First-principles data

formula & case & method & remark & result \\
\hline
hydroxylated anatase TiO$_2$(001) with 4.7 terminal OH/nm² & reaction O-H* + O-Ti(C5Me5)(OMe)2* → (O)2Ti(C5Me5)(OMe)* + MeOH (later ligand exchange; following O-H* + Ti(C5Me5)(OMe)3 → O-Ti(C5Me5)(OMe)2* + MeOH; the grafted Ti is bonded to one O of the surface), slab model with a 1.28 nm² lateral cell & r2SCAN+rVV10 & - & Bader charge on the reacting H atom in the transition state 0.65 e; Bader charge on the reacting Ti atom in the transition state 2.12 e \\
hydroxylated rutile-SnO$_2$(110) carrying 4.7 terminal OH nm⁻² and 4.7 bridging OH nm⁻² & reaction O-H* + SnCl2 → O-SnCl* + HCl (first ligand exchange), slab model with a 1.29 nm² lateral cell & r2SCAN+rVV10 & sensitive to the slab's thickness & Bader charge on the reacting H atom in the transition state 0.44 e; Bader charge on the reacting Sn atom in the transition state 1.36 e; Bader charge on the reacting Cl atom in the transition state -0.49 e \\
α-cristobalite SiO$_2$(101) at a hydroxyl coverage of 4.9 nm⁻² (one OH per silanol Si) & reaction O-H* + GaCl3 → O-GaCl2* + HCl (first ligand exchange), simulation box cross-sectional area: 1.63 nm2 & r2SCAN+rVV10 & charges from the smooth valence density & net Bader charge of the reacting H at the TS 0.53 e; net Bader charge of the reacting Ga at the TS 1.77 e; net Bader charge of the reacting Cl at the TS -0.57 e \\
β-Si3N4(0001) with 6.0 NH2 and 6.0 NH per nm² & reaction Hf-N-H* + TiCl4 → Hf-N-TiCl3* + HCl (next cycle's ligand exchange; following N-H* + HfCl4 → N-HfCl3* + HCl and then N-HfCl3* + NH3 → N-HfCl2(NH2)* + HCl and then N-HfCl2(NH2)* + NH3 → N-HfCl(NH2)2* + HCl and then N-HfCl(NH2)2* + NH3 → N-Hf(NH2)3* + HCl; the grafted Hf is bonded to one N and two NH2 of the surface), 1.50 nm² cell & r2SCAN+rVV10 & the saddle covers only a later part of the step; the saddle may be that of another motion & Bader charge on the reacting H atom in the transition state 0.34 e; Bader charge on the reacting Ti atom in the transition state 2.09 e; Bader charge on the reacting Cl atom in the transition state -0.38 e \\
H-passivated GaN(000-1) & reaction NH2(g) + H* → NH3(g) (abstraction by a radical) at a surface N atom, fractional H surface coverage 0.75, slab supercell with 1.05 nm² surface area per side & r2SCAN+rVV10 & - & Bader charge on the reacting H atom in the transition state 0.42 e \\
monoclinic ZrO$_2$(-111) ALD starting surface with 4.5 bridging hydroxyls (OH) per nm² & reaction O-H* + Ta(NtBu)(NEt2)3 → O-Ta(NtBu)(NEt2)2* + HNEt2 (first ligand exchange), slab model with a 1.33 nm² lateral cell & r2SCAN+rVV10 & - & Bader charge on the reacting H atom in the transition state 0.58 e; Bader charge on the reacting Ta atom in the transition state 2.59 e; Bader charge on the reacting N atom in the transition state -1.24 e \\
hydroxylated MgO(111), with 13.1 bridging OH per nm² & reaction O-H* + ZnEt2 → O-ZnEt* + C2H6 (first ligand exchange), simulation box cross-sectional area: 0.91 nm2 & r2SCAN+rVV10 & charges from the smooth valence density & net Bader charge of the reacting H at the TS 0.48 e; net Bader charge of the reacting Zn at the TS 1.04 e; net Bader charge of the reacting C at the TS -0.28 e \\